ScNiZn5 (P4/mmm) by DFT-r2SCAN => formation enthalpy -0.24 eV/atom
Mn₂Ni₄GaAl (P4/mmm) by DFT-r2SCAN => formation enthalpy -0.45 eV/atom
YFe₆Sn₆ (Immm) by DFT-r2SCAN => formation enthalpy -0.08 eV/atom
Nb₂OTe₄Cl₁₀ (P1̄) by r2SCAN+rVV10 => formation enthalpy -1.27 eV/atom
Ca₂MgIrO₆ (C2/m) by DFT-r2SCAN => formation enthalpy -2.30 eV/atom
Cr₃Nb₆O₁₁ (P3̄m1) by r2SCAN+U => formation enthalpy -2.31 eV/atom
CuMnWO₆ (P4₂nm) by r2SCAN+U => formation enthalpy -1.72 eV/atom
KMnBr₄ (P1̄) by r2SCAN+U+rVV10 => formation enthalpy -1.25 eV/atom
Tl2BaSe2 (R-3m) by r2SCAN+rVV10 => formation enthalpy -1.21 eV/atom
RbEuZnSe₃ (Cmcm) by r2SCAN+rVV10 => formation enthalpy -1.46 eV/atom
Tl₃YPu₂Se₆ (C2/m) by r2SCAN+rVV10 => formation enthalpy -1.47 eV/atom
W2Mn5SiB2 (P4/mbm) by DFT-r2SCAN => formation enthalpy -0.18 eV/atom
Cu₂TeSeS₂ (Cmc2₁) by DFT-r2SCAN => formation enthalpy -0.12 eV/atom
RbPuRuO₆ (Imma) by r2SCAN+U => formation enthalpy -1.95 eV/atom
MnNiPdAu (I4̄m2) by DFT-r2SCAN => formation enthalpy -0.23 eV/atom
La5Au (P4/mmm) by DFT-r2SCAN => formation enthalpy -0.30 eV/atom
MoNi2Pd (P4/mmm) by DFT-r2SCAN => formation enthalpy 0.02 eV/atom
Ba₇Pd₂In₂ (Cmmm) by DFT-r2SCAN => formation enthalpy -0.40 eV/atom
Pd₈B₂As (C2/m) by DFT-r2SCAN => formation enthalpy -0.22 eV/atom
Cs₃SnGe₂Br₉ (P3̄m1) by r2SCAN+rVV10 => formation enthalpy -1.27 eV/atom
KBaMoF₆ (P3̄1c) by r2SCAN+U => formation enthalpy -3.31 eV/atom
Y₂Co₃Ru₃B₄ (P2/m) by DFT-r2SCAN => formation enthalpy -0.46 eV/atom
Mg₃FeAl₈Si₁₀O₃₆ (C2) by r2SCAN+U => formation enthalpy -3.17 eV/atom
Ti₅Zn (P6̄2m) by DFT-r2SCAN => formation enthalpy -0.03 eV/atom
Y₅Fe₂Bi (I4/mcm) by DFT-r2SCAN => formation enthalpy -0.24 eV/atom
K₃Mg₂AsO₆ (C2/m) by DFT-r2SCAN => formation enthalpy -2.03 eV/atom
Dy2SiAt2 (R-3m) by r2SCAN+rVV10 => formation enthalpy -1.18 eV/atom
Mn₂FeO₄ (C2/m) by r2SCAN+U => formation enthalpy -1.91 eV/atom
CaNb₃Se₆ (P6₃/mcm) by DFT-r2SCAN => formation enthalpy -1.31 eV/atom
La₂ScZrO (P4/mmm) by DFT-r2SCAN => formation enthalpy -1.22 eV/atom
LaEu₃V₄O₁₆ (C222) by DFT-r2SCAN => formation enthalpy -3.05 eV/atom
Sr₂MnMoO₆ (P1) by r2SCAN+U => formation enthalpy -2.64 eV/atom